formula; space group; case; functional; remark; conduction-band effective mass [m₀]
Ga2S2Te; #109; (110)-plane biaxial strain: -1%; EV93; doubtful; 0.50
Si2HCl5; #14; -; DFT (r2SCAN); -; 2.30
SnS2; Fd-3m; -; HLE16; -; 0.62
SrIn2O4; #12; -; rev-vdW-DF2; doubtful: it relaxed to a cell whose proportions differ from the given one's by over 8%; 0.22
Ga5C3N; #186; -; BEEF-vdW; doubtful: the gap is so narrow that the bands may be inverted; 0.10
Sr2C3; Pnnm; -; DFT (r2SCAN); doubtful; 0.58
layered hexagonal MgMoN2; -; uniaxial strain ∥ [11-20]: +1%, transverse dimensions constant; hybrid DFT (HSE06); -; 0.50
CS14; #166; (0001)-plane biaxial strain: +1.5%; rVV10; -; 0.49
ordered CsAl0.5In0.5C2O6; #2; -; rMS-RPBEl; doubtful; 1.20
ordered CdS0.75Se0.25; #6; -; DFT (r2SCAN); -; 0.14
Cu3TaS3Te; #160; uniaxial strain ∥ [1-100]: -1%; DFT (r2SCAN); doubtful; 1.13
C12H16CdN2O8; C2/m; at 1.5 GPa; r²SCAN+D3(BJ)-ATM; -; 1.94
GdSH; #187; -; SCAN+rVV10; -; 0.37
α-PbO; P4/nmm; -2% uniaxial strain along [100]; rVV10; -; 0.30
ordered Ga0.75Al0.25P; #8; -; DFT (PBEsol); doubtful; 0.35
C24H16S2; #14; -; r²SCAN+D3(BJ); doubtful: the cell isn't fully relaxed; 1.89